| Compound | Symmetry | System | Functional | Result |
|---|---|---|---|---|
| GeBi2Te4 | - | nanosheet, +2% equibiaxial in-plane strain | GGA-PBE | total energy per atom referenced to zero strain 5.339 meV/atom; avg. in-plane σ2D (tension > 0) 1.831 N/m |
| Sb2O5 | No. 14 | biaxially strained by -1.6% in the (100) plane | GGA-PBEsol | total energy per atom referenced to zero strain 5.467 meV/atom; mean in-plane stress σ∥ (positive = tensile) -4.799 GPa |
| TiSn3S4Te4 | No. 160 | -2.4% biaxial strain in (0001), no Poisson relaxation | PET-OMat-S (machine-learned potential) | total energy per atom referenced to zero strain 7.003 meV/atom; mean in-plane stress σ∥ (positive = tensile) -1.748 GPa |
| In2SeS | Pm | +1.2% biaxial strain in the (001) plane | PBE+D3(BJ) | total energy per atom referenced to zero strain 1.937 meV/atom; mean in-plane stress σ∥ (positive = tensile) 0.933 GPa |
| CdPb3Te4 | No. 221 | +2.4% biaxial strain in (001), no Poisson relaxation | GGA-PBEsol | total energy per atom referenced to zero strain 13.37 meV/atom; mean in-plane stress σ∥ (positive = tensile) 2.609 GPa |
| CoAgNi | No. 156 | under uniaxial strain of -2.25% in the [0001] direction | EAM (force field) | total energy per atom referenced to zero strain 3.697 meV/atom; stress along the uniaxial loading direction (positive for tension) -3.933 GPa |
| Ga3AlO6 | No. 8 | under uniaxial strain of -1% in the [010] direction | PET-MAD-S 1.6 (machine-learned potential) | total energy per atom referenced to zero strain 1.025 meV/atom; stress along the uniaxial loading direction (positive for tension) -3.090 GPa |
| RbBr | No. 221 | applied [001]–[110] shear of +2.25% | r²SCAN | total energy per atom referenced to zero strain 0.427 meV/atom; stress in shear 0.173 GPa |
| WSSe | - | nanosheet, -2.4% equibiaxial in-plane strain | r²SCAN | total energy per atom referenced to zero strain 20.15 meV/atom; avg. in-plane σ2D (tension > 0) -4.566 N/m |
| elpasolite Cs2LiYCl6 | - | under uniaxial strain of +1% in the [110] direction | optB88-vdW | total energy per atom referenced to zero strain 0.311 meV/atom; stress along the uniaxial loading direction (positive for tension) 0.347 GPa |
| BaHfFe2Si2 | No. 99 | biaxially strained by +1.6% in the (100) plane | SevenNet-0 (machine-learned potential) | total energy per atom referenced to zero strain 3.060 meV/atom; mean in-plane stress σ∥ (positive = tensile) 1.508 GPa |
| AlGaO3 | No. 148 | biaxially strained by +3% in the (0001) plane | PET-OMat-S (machine-learned potential) | total energy per atom referenced to zero strain 24.27 meV/atom; mean in-plane stress σ∥ (positive = tensile) 13.14 GPa |